{"compound": "reaction of the OH⁻ anion with SiF3–OSiH3 (model compound for SiO2) that cleaves the Si–O linkage in water", "system": "associative attack at 1 molar etchant, with 3 more water molecules included explicitly", "method": "DLPNO-CCSD(T)/CBS//B3LYP-D4 plus ωB97M-V/SMD solvation", "remark": "this method missed its lab check", "G(TS4) − G(separated reactants) for Si-O cleavage at 25 °C [kJ/mol]": -17.1, "Gibbs energy ΔG of the post-reactive complex relative to the reactants at infinite separation (25 °C) [kJ/mol]": -61.3}
{"compound": "CuAl2", "space_group": "I4/mcm", "system": "Ti-H pair (Ti on Al's site and interstitial H), θ phase structure, 96-site supercell, 3.87 Å apart, sharing 1 host neighbour, H beside 2 Al", "method": "DFT (r2SCAN)", "d_min(H-Al) [Å]": 1.64}
{"compound": "Al(N(CH3)2)2F → Al(N(CH3)2)2 + F (all species adsorbed, Al3Ta(110), Al termination)", "method": "RPBE//rev-vdW-DF2", "remark": "this method puts whole depositions too far uphill", "reaction energy E_rxn, non-interacting separate adsorbates [eV]": 0.64}
{"compound": "diamond cubic Si", "space_group": "Fd-3m", "system": "Pt on Si's site next to interstitial H, net spin 0 μB at charge +1 and 1 μB at charge 0", "method": "HISS", "remark": "one vibration describes it poorly; such barriers missed their lab check, and real ones can be far lower", "Marcus activation energy for electron capture by the defect in charge state +1 [eV]": 0.76}
{"compound": "the intermediate in the aqueous cleavage of the Si-H bond of Si(SiH3)3-H (a cluster model of silicon) by NH2O⁻", "system": "3 further explicit waters, etchant at 1 mol/L, associative path; at this point: adduct", "method": "B3LYP-D4/C-PCM", "Si–H distance to the leaving group [Å]": 1.502, "internuclear separation R(Si–O) of the new bond [Å]": 1.915, "angle of the new bond relative to the bond to the leaving group [degrees]": 88}
{"compound": "Σ27 (552)[1-10] symmetric tilt grain boundary in CsCl-type RhAl", "method": "DFT-PBEsol", "remark": "not checked against measurements", "W_sep [J/m^2]": 3.08}
{"compound": "the reaction CH3C(CH3)(O)NC(CH3)N* → CH3C(CH3)O* + CH3C(N)N* on Cu(111)", "method": "rev-vdW-DF2", "remark": "not checked against measurements", "reaction energy E_rxn, non-interacting separate adsorbates [eV]": 0.98}
{"compound": "the gas-phase dissociative ionization e⁻ + GeH2(OH2) → GeH2⁺ (as loosely held pieces) + H2O + 2 e⁻", "method": "B2GP-PLYP-D3(BJ)//ωB97X-D3(BJ)", "remark": "not checked against measurements", "thermochemical threshold at 0 K [eV]": 9.22}
{"compound": "amorphous SiO2 with a surface OH concentration of 4.1 per nm²", "system": "reaction O-H* + O-Hf(NEt2)3* → (O)2Hf(NEt2)2* + HNEt2 (later ligand exchange; following O-H* + Hf(NEt2)4 → O-Hf(NEt2)3* + HNEt2; the grafted Hf is bonded to one O of the surface), slab model with a 1.45 nm² lateral cell", "method": "transition-state theory on ωB97M-V//r2SCAN+rVV10", "remark": "r2SCAN+rVV10 missed its lab check on barriers; may be largely strain; one patch of a glass that a learned potential made", "log₁₀ of the first-order rate constant for barrier crossing at 100 °C, in s⁻¹": 11.2, "log₁₀ of the first-order rate constant for barrier crossing at 200 °C, in s⁻¹": 11.5, "log₁₀ of the first-order rate constant for barrier crossing at 300 °C, in s⁻¹": 11.7, "log₁₀ of the first-order rate constant for barrier crossing at 400 °C, in s⁻¹": 11.8}
{"compound": "ZnInGaO4", "space_group": "R3m", "system": "Pt on Zn's site", "method": "r2SCAN with HSE06 band edges", "remark": "such peaks were too low in GaN", "emission maximum assuming radiative electron capture by a center of charge +2 [eV]": 0.65}
{"compound": "the gas-phase dissociation CH2FCHF⁺ → CH2F⁺ + CHF", "system": "parent molecule: 1,2-difluoroethyl radical", "method": "ωB97M-V//ωB97X-D3(BJ)", "remark": "not checked against measurements", "energy of dissociation at 0 K [eV]": 4.28}
{"compound": "vacancy of Mo beside O on S's site in free-standing monolayer 2H-MoS2", "method": "hybrid DFT (HSE06)", "remark": "a lower bound, as the guest's own compounds aren't counted; not checked against measurements", "E_form of the neutral defect, Mo-rich, O reference: O2 gas [eV]": 5.11, "E_form of the neutral defect, S-rich, O reference: O2 gas [eV]": 3.65}
{"compound": "gas-phase dissociative ionization e⁻ + Si(OMe)2(OtBu) → Si(OMe)2 + OtBu⁺ (rearranged) + 2 e⁻", "method": "ωB97M-V//ωB97X-D3(BJ)", "remark": "not checked against measurements", "thermochemical threshold at 0 K [eV]": 8.53}
{"compound": "OH-terminated amorphous Al2O3 (7.2 OH nm⁻²)", "system": "reaction O-H* + MoCl5 → O-MoCl4* + HCl at a full inhibitor layer of iodoethane (bound by EtI + H* → C2H5* + HI; 4.5 per nm²), 1.11 nm² slab cell, gas phase at 10 Pa", "method": "transition-state theory on HSE06-D3(BJ)//r2SCAN+rVV10", "remark": "not checked against measurements; from a constrained structure, not a true saddle; one patch of a glass that a learned potential made; the slab has a lower form; with estimated vibrations", "log10 of the site-normalized net reaction rate in s⁻¹ at 250 °C, with competing channels neglected": -5.6, "log10 of the site-normalized net reaction rate in s⁻¹ at 400 °C, with competing channels neglected": -4.9, "log10 of the site-normalized net reaction rate in s⁻¹ at 550 °C, with competing channels neglected": -4.4}
{"compound": "bare (110) face of RuAl", "system": "N atom (bonded to C and N, and to Ru of the surface) of intact adsorbed benzotriazole, adsorbed at a surface density of 1.00 × 10¹⁴ per cm²", "method": "r2SCAN+rVV10", "N-C bond distance [Å]": 1.37, "interatomic distance between bonded N atoms [Å]": 1.37, "nitrogen–ruthenium bond distance to the surface [Å]": 2.18, "height above the topmost non-hydrogen atom of the adsorbate-free surface [Å]": 1.9}
{"compound": "MnP-type nickel monosilicide", "space_group": "Pnma", "system": "Ge substitutional on Ni (Ge(Ni))", "method": "DFT-PBEsol", "remark": "not checked against measurements", "defect relaxation volume [Å^3]": 8.4, "slope of the defect formation energy versus biaxial strain in the (001) plane (tensile positive) [meV/%]": -176, "dE_f/dε (uniaxial stress ∥ [100], tensile ε > 0) [meV/%]": 2}